Task: estimate the HSE06 result for Ba2MgMnO6 (Fm-3m, no. 225).
Answer: largest local spin magnetic moment μ_spin 2.966 μ_B

Task: estimate the r2SCAN+SOC result for Tl2NiCl5 (I4mm, no. 107).
Answer: largest local spin magnetic moment μ_spin 0.839 μ_B and max. abs. orbital moment on a single atom 0.020 μ_B

Q: What does HSE06 give for CeZnPO (R-3m, no. 166) (+0.75% biaxial strain in the (10-10) plane)?
A: The largest local spin magnetic moment μ_spin is 0.938 μ_B.

Task: estimate the HSE06 result for Ba2SrRuS6 (I4/m, no. 87) (at 4.5 GPa).
Answer: largest local spin magnetic moment μ_spin 0.000 μ_B

Q: What does LDA give for Mg5Ni3O8 (R-3m, no. 166) (spins parallel)?
A: The largest local spin magnetic moment μ_spin is 1.514 μ_B.

Task: estimate the HSE06 result for BaMoCl6 (R-3, no. 148).
Answer: largest local spin magnetic moment μ_spin 1.693 μ_B

Q: What does HLE17 give for ordered Ni2Sn0.5Si0.5O4 (F-43m, no. 216) (spins parallel)?
A: The largest local spin magnetic moment μ_spin is 1.586 μ_B.

Q: What does BLYP+U give for C4H12Cl2CoN20 (P4nc, no. 104)?
A: The largest local spin magnetic moment μ_spin is 2.687 μ_B.

Q: What does LDA give for VZrS2Se2 (P-3m1, no. 164) (at 3 GPa)?
A: The largest local spin magnetic moment μ_spin is 0.655 μ_B.

Task: estimate the HSE06 result for Na3PuO4 (Fmmm, no. 69) (+3.6% biaxial strain in the (001) plane).
Answer: largest local spin magnetic moment μ_spin 3.483 μ_B

Q: What does r2SCAN give for PtMn (P4/mmm) (+3% biaxial strain in the (100) plane)?
A: The largest local spin magnetic moment μ_spin is 4.186 μ_B, the total energy per atom referenced to zero strain is 26.98 meV/atom and the average in-plane normal stress (+ tensile, − compressive) is 9.302 GPa.
When unstrained PtMn (P4/mmm) is measured, the ordered moment is 4.3 μB (for Mn, neutron diffraction).

Q: What does AM05 give for Ag2FeCuP2O8 (P-4, no. 81)?
A: The largest local spin magnetic moment μ_spin is 3.704 μ_B.